[r²SCAN] MoSi2 (I4/mmm, No. 139), (001) cleavage through a layer of substitutional Se on Si sites, C11b-type structure, Se coverage 2.44 nm⁻² (1 per 4 in-plane primitive cells), neutral supercell, cut across a 1.33 Å interplanar gap, both faces Si-terminated, Se on the post-cleavage relaxed surface: Se Bader charge = -0.53 e, d_min(Se-Mo) = 2.683 Å, vertical position of Se with respect to the outermost host atom (positive outward) = 0.29 Å